DFT results

formula & space group & method & remark & ΔEf [eV per atom] \\
\hline
Co4MnMo3 & I4/mmm & MACE-MPA-0 (machine-learned potential) & - & 0.05 \\
Ag4As2Ba & R-3m & AM05 & - & -0.37 \\
GeZn2 & Fm-3m & RPA@r2SCAN & - & 0.07 \\
Y5Ge & C2/m & OFR2 & doubtful: it includes the strain energy of another functional's geometry & -0.17 \\